## LuNiGe2 in Immm
r²SCAN results
interband ε2 at 3 eV: 15
interband ε2 at 5 eV: 11